Calculated properties

According to PET-OMAD-S (machine-learned potential), Sr4MgAsP7 (space group Cm, No. 8) has a v_t (polycrystal) of 3.037 km s⁻¹ and a Θ_D (elastic) of 345.9 K.
According to PET-OMAD-S (machine-learned potential), Sr3CaSe4 (space group Pm-3m, No. 221) has a v_t (polycrystal) of 2.528 km s⁻¹ and a Θ_D (elastic) of 273.0 K.
According to DFT-PBEsol, LaTiBN (space group P4/nmm) has a v_t (polycrystal) of 3.284 km s⁻¹ and a Θ_D (elastic) of 444.4 K.
According to hybrid DFT (HSE06), SrCu4Ag (space group R3m) has a v_t (polycrystal) of 1.639 km s⁻¹ and a Θ_D (elastic) of 210.7 K.